crystal; symmetry; case; functional; remark; result
tetragonal Ta4N5; I4/m; point defect B_i, B2H6 and H2 partial pressures of 1 bar each, compound formation neglected; r²SCAN+rVV10 on rescaled r²SCAN geometries; not checked against measurements; "base-10 logarithm of the solid solubility of boron at 100 °C in atoms per matrix atom -32.6; base-10 logarithm of the solid solubility of boron at 400 °C in atoms per matrix atom -15.9; base-10 logarithm of the solid solubility of boron at 800 °C in atoms per matrix atom -8.1"
zinc-blende GaAs; F-43m; Mg on Ga's site next to N on As's site, charge -1, C3v symmetry, local vibrational mode: the 2nd highest of 3, mainly a stretch of Mg-N; RPBE at r²SCAN's lattice; -; harmonic frequency calculated in the 64-atom host supercell with one k-point 501 cm^-1
amorphous Al2O3 between TaN(001) electrodes with 4.8 more O per nm²; -; "Al atom (bonded to 5 O at 1.75 to 1.99 Å; bonded to the added O; 3.8 Å into the amorphous Al2O3 from the electrode's outer plane) at interstitial O (2.0 Å into the amorphous Al2O3 from the electrode's outer plane) in a stack"; r²SCAN ΔSCF; "atoms' shifts narrowly missed their lab check; one small model of the interface; the stack has a lower, rebuilt form; includes a wider rearrangement of the stack; atoms move off their sites; the oxide's binding energies are probably too high"; Al 2p CEBE (zero at EF, scale calibrated to one measured line) 74.63 eV
CH3CH2OH* dissociation to CH3CHOH* + H* on CH2CHCH2/Ir(111) with 2.9 CH2CHCH2 species/nm²; -; periodic surface cell of 1.03 square nanometres; harmonic transition-state theory on r²SCAN+rVV10//rev-vdW-DF2; the same calculation in rev-vdW-DF2 missed its lab check on clean surfaces' barriers; "log10(k1/s⁻¹), forward step, T = 200 °C 4.4; log10(k1/s⁻¹), forward step, T = 300 °C 5.7; log10(k1/s⁻¹), forward step, T = 400 °C 6.7; log10 of the reverse rate constant in s⁻¹ at 300 °C, per site at unit coverages 2.7"
amorphous Ga-Zn oxide (Ga:Zn = 1:1); -; "Ga atom (with a share of the trapped electrons; neighbours O at 1.82 and 1.89 Å; nearest metal Ga at 2.43 Å; 1.2 Å from the defect) at an O vacancy (charge 0; the missing O was bonded to 2 Ga and 1 Zn; nearest metals Ga at 1.2 Å, Ga at 1.7 Å, Zn at 2.7 Å, Ga at 3.1 Å and Zn at 3.3 Å)"; r²SCAN ΔSCF; "not checked against measurements; a learned potential made the glass"; ΔBE(Ga 2p) relative to the Ga mean in the defect-free film 0.14 eV
molybdenite (molybdenum disulfide); P63/mmc; O_S–O_S complex, 2H polytype, at the measured lattice, charge 0, D3h symmetry, local vibrational mode: the 4th highest of 4, mostly of atoms other than the defect's O and O, in a phonon gap; r2SCAN; -; "fraction of the mode's kinetic energy on a Mo atom 2.06 Å from the defect's O atom (largest fraction among 3 such atoms) 0.22; kinetic energy fraction of the mode localized on the 2nd largest contributor of the 3 Mo neighbors at 2.06 Å from the defect O 0.21; fraction of the mode's kinetic energy on a Mo atom 2.06 Å from the defect's O atom (3rd largest fraction among 3 such atoms) 0.20"
P21/c monoclinic Hf0.5Zr0.5O2 with cation-site Ta (12.5%) and anion-site N (6.25%); -; fully relaxed, single Hf14Zr14Ta4O60N4 SQS; HSE06; not checked against measurements; average high-frequency dielectric constant ε∞ 4.68
dehydroxylated α-quartz SiO2(0001) with siloxane bridges; -; "etch step (*O)2SiF2 + HF(g) + HF(g) → (*O)SiF3 + *OH + HF(g) (HF breaking the Si-O back bond, with a second HF as the proton's relay; once the site has reacted with 2 HF), lateral cell size: 1.44 nm²"; r²SCAN+rVV10; not checked against measurements; "simultaneous adsorption energy of both reactant molecules (below zero when bound) -0.85 eV; E(separated products) − E(separated reactants) -0.41 eV; reaction energy ΔE at the most favourable site found (isolated reactants to isolated products) -0.61 eV; reaction energy from separated reactants to adsorbed products -0.79 eV"
Si–Si bond cleavage in the SiGe cluster model Si(OH)3-Si(SiH3)(GeH3)2 by HF2⁻ in aqueous solution; -; explicit solvation by 3 further H2O, 1 mol dm⁻³ etchant, by an associative mechanism; ωB97M-V/C-PCM//B3LYP-D4; "this method missed its lab check; the change with temperature is unreliable"; log10 of the reaction rate per bond in 1/s from the Eyring equation at 80 °C with 1 M etchant 3.3
the reaction CH3CHCH* → CH3CCH* + H* on Al-terminated Ni2Al3(10-11); -; -; optB88-vdW//rev-vdW-DF2; the same calculation in rev-vdW-DF2 missed its lab check; Ea from the adsorbed reactant 0.51 eV
a-Al2O3 on a-SiO2; -; "Si atom (bonded to 4 O at 1.60 to 1.62 Å; 3.4 Å from the defect's centre; 4.1 Å into the amorphous SiO2 from the interface) at interstitial H (charge +1; 3.3 Å into the amorphous SiO2 from the interface) in a stack"; PBEsol ΔSCF on HSE06 geometries; "atoms' shifts narrowly missed their lab check; one small model of the interface; the frozen core made Si's shifts 12% too large in test molecules"; "defect-induced shift in the Si 2p binding energy of the same atom 0.86 eV; Si 2p core-level shift in the initial-state approximation, with respect to the same atom in the absence of the defect 0.86 eV; Si 2p ΔBE, final-state part (with defect minus without, same atom) 0.00 eV"
gas-phase formation of Re(NH2NH)F5 and HF from ReF6 and N2H4 by protonolysis; -; -; ωB97X-D3(BJ); -; "H–F internuclear separation for the new bond in the second-listed product 0.93 Å; Mayer bond order of the new H-F bond in the second product 0.97"